Calculations on the gas-phase ion-pair formation e⁻ + Ru(CO)(PMe3) → Ru(PMe3)⁻ + CO⁺ + e⁻ with CCSD(T)//ωB97X-D3(BJ) (remark: not checked against measurements; some of this molecule's thresholds have a large triples correction; a ground state's spin is unsure) yield a thermochemical reaction threshold ΔE(0 K) of 15.78 eV.